Computed values

DFT-HSE06 run on HfPd2Mg (space group P6_3/mmc, No. 194) finished: density of states within about 0.2 eV of the Fermi level = 0.525 states/eV per atom
HSEsol run on Ni2CuSn (space group P63/mmc) finished: density of states within about 0.2 eV of the Fermi level = 0.389 states/eV per atom
DFT-PBEsol run on W2TaMo3 (space group P4mm, No. 99), in the Ti2TaMo3 lattice finished: density of states within about 0.2 eV of the Fermi level = 0.488 states/eV per atom, Drude plasma energy (mean over directions) = 7.259 eV, Drude plasma energy (in the basal plane) = 7.386 eV, Drude plasma energy (along c) = 6.997 eV, resistivity times mean free path, ρλ (mean over directions) = 8.027 10⁻¹⁶ Ω m², resistivity times mean free path, ρλ (in the basal plane) = 7.939 10⁻¹⁶ Ω m²
DFT-PBEsol run on Zr2Si (space group I4/mcm, No. 140), (001) plane strained biaxially by +1.6%, remaining dimensions unchanged finished: density of states within about 0.2 eV of the Fermi level = 0.500 states/eV per atom, energy relative to the unstrained cell = 9.154 meV/atom, mean in-plane stress, positive in tension = 4.766 GPa
LDA (VWN) run on Fe2Pt2Al (space group C2/m) finished: density of states within about 0.2 eV of the Fermi level = 0.809 states/eV per atom, spin polarisation near the Fermi level = -45.16 %, largest spin moment on one atom = 2.514 μB
DFT-HSE06 run on AgAuO2 (space group Pmmm, No. 47), in the AgCuO2 lattice finished: density of states within about 0.2 eV of the Fermi level = 0.102 states/eV per atom
DFT-r2SCAN run on Sc2ZrN2 (space group R-3m) finished: density of states within about 0.2 eV of the Fermi level = 0.479 states/eV per atom, Drude plasma energy (in the basal plane) = 3.136 eV, resistivity times mean free path, ρλ (mean over directions) = 21.41 10⁻¹⁶ Ω m², resistivity times mean free path, ρλ (in the basal plane) = 17.26 10⁻¹⁶ Ω m², resistivity times mean free path, ρλ (along c) = 41.23 10⁻¹⁶ Ω m²
DFT-r2SCAN run on VMoSi2C4 (space group P3m1), at 4 GPa finished: density of states within about 0.2 eV of the Fermi level = 0.423 states/eV per atom
AM05 run on Ta4W (space group R-3m), -4.5% uniaxial strain along [11-20], other dimensions held finished: density of states within about 0.2 eV of the Fermi level = 1.018 states/eV per atom
DFT-HSE06 run on Fe2Co (space group P-3m1), -3% biaxial strain in the (0001) plane finished: density of states within about 0.2 eV of the Fermi level = 0.239 states/eV per atom, spin polarisation near the Fermi level = -9.23 %, largest spin moment on one atom = 3.217 μB, energy relative to the unstrained cell = 23.93 meV/atom, mean in-plane stress, positive in tension = -10.88 GPa
vdW-DF2 run on 2H-TaTe2 (space group P6_3/mmc, No. 194) finished: density of states within about 0.2 eV of the Fermi level = 1.056 states/eV per atom
HSEsol+SOC run on TaRh2 (space group Cmmm, No. 65), (001) plane strained biaxially by -1.6% finished: density of states within about 0.2 eV of the Fermi level = 0.322 states/eV per atom, energy relative to the unstrained cell = 10.96 meV/atom, mean in-plane stress, positive in tension = -7.743 GPa